Crystal, Symmetry, Functional, "Tc (anisotropic Eliashberg, r2SCAN, any SOC correction included) [K]"
zirconium copper oxide Zr3CuO, No. 63, anisotropic Eliashberg theory in r2SCAN, 4.6